Simulation summary

Crystal & Case & Functional & Remark & Zn 1s BE shift (initial state only) vs. mean Zn BE of the defect-free film [eV] & ΔE$_{B}$(Zn 1s, initial state) with respect to the same site in the defect-free cell [eV] \\
\hline
amorphous InGaZnO$_{4}$ generated with a cooling rate of 3 K/ps & Zn atom (bonded to 4 O; 3.53 Å from the defect) at an O vacancy (charge 0; the missing O was bonded to 2 Ga and 2 Zn; nearest metals Ga at 1.5 Å, Zn at 1.8 Å, Zn at 1.9 Å, Ga at 2.4 Å and Zn at 3.5 Å) & DFT (r2SCAN) & not checked against measurements; a learned potential made the glass; with the core hole its sign may differ & 0.26 & 0.02 \\